Calculated properties

gas-phase reaction In(allyl)3 → In(allyl)2 + allyl
functional: ωB97M(2)//PBE0-D3(BJ)
remark: not checked against measurements
reaction enthalpy for bond cleavage at 298 K: 193.0 kJ/mol